Task: estimate the DD-PBE0 on HSE06 geometries result for a Ta-on-Al substitution (Ta_Al) in alpha-aluminum(III) oxide (charge -1, spin 3/2, about C3 symmetry, nucleus: Al with 6 O at 1.81 to 1.98 Å, 3.55 Å from the atom with the most spin, mean of 3 alike).
Answer: ²⁷Al quadrupolar coupling constant -4.47 MHz and Voronoi spin population of the atom 0.005 electrons

Task: estimate the DFT-HSE06 result for an Au-on-Al substitution (Au_Al) in wurtzite aluminium nitride [P6_3mc] (charge 0, spin 1, about C1 symmetry, nucleus: Al with 4 N at 1.88 to 1.90 Å, 3.12 Å from the atom with the most spin).
Answer: ²⁷Al quadrupolar coupling constant 3.20 MHz, η 0.36, Voronoi spin population of the atom 0.001 electrons, s-projected spin magnetization within the atom's PAW sphere -0.002 electrons, p contribution to the site's PAW-sphere spin magnetisation -0.002 electrons and d-orbital spin population in the atom's PAW sphere 0.002 electrons